Calculated properties

intermetallic La4In3Ga (P4/mmm, tetragonal)
functional: r2SCAN meta-GGA
width of hyperbolic range: 0.00 eV
mean interband ε2 from 800 to 2500 nm: 41

intermetallic Sc4RhPd2In (R-3m, rhombohedral)
functional: r2SCAN meta-GGA
width of hyperbolic range: 0.00 eV
mean interband ε2 from 800 to 2500 nm: 36

intermetallic Co2Ni9Zn (P4/mmm, tetragonal)
functional: r2SCAN meta-GGA
width of hyperbolic range: 0.00 eV
mean interband ε2 from 800 to 2500 nm: 46

intermetallic Sr2Pd2Zn3 (C2/m, monoclinic)
functional: r2SCAN meta-GGA
width of hyperbolic range: 0.00 eV
mean interband ε2 from 800 to 2500 nm: 41

intermetallic PdCuIn4 (I422, tetragonal)
functional: r2SCAN meta-GGA
width of hyperbolic range: 0.00 eV
mean interband ε2 from 800 to 2500 nm: 39

scandium palladium carbide (Sc3PdC4) (Immm, orthorhombic)
functional: r2SCAN meta-GGA
width of hyperbolic range: 0.23 eV
mean interband ε2 from 800 to 2500 nm: 26

intermetallic NiPdGa (Pnma, orthorhombic)
functional: r2SCAN meta-GGA
width of hyperbolic range: 0.00 eV
mean interband ε2 from 800 to 2500 nm: 39

intermetallic Ba2PdZn7 (P-4m2, tetragonal)
functional: r2SCAN meta-GGA
width of hyperbolic range: 0.00 eV
mean interband ε2 from 800 to 2500 nm: 45

Sr2PdZn7 (P-4m2)
functional: r2SCAN meta-GGA
width of hyperbolic range: 0.00 eV
mean interband ε2 from 800 to 2500 nm: 42

BaIr2GeAs (I4mm)
functional: r2SCAN meta-GGA
width of hyperbolic range: 0.00 eV
mean interband ε2 from 800 to 2500 nm: 9.7

HfNbCAs (P-6m2)
functional: r2SCAN meta-GGA
width of hyperbolic range: 0.00 eV
mean interband ε2 from 800 to 2500 nm: 39

intermetallic Y5IrAg4 (P4/mmm, tetragonal)
functional: r2SCAN meta-GGA
width of hyperbolic range: 0.00 eV
mean interband ε2 from 800 to 2500 nm: 24